r2SCAN predicts that Se1 Si1 Zr1 (space group No. 129) has an average interband ε₂ between 800 and 2500 nm of 22. r2SCAN predicts that magnesium nickel germanide (MgNi$_2$Ge) (space group No. 194) has a Ni 3d projected DOS at the Fermi level (states/eV per Ni atom) of 0.61, a Ge 4s projected DOS at the Fermi level (states/eV per Ge atom) of 0.046 and a Ge 4p projected DOS at the Fermi level (states/eV per Ge atom) of 0.51.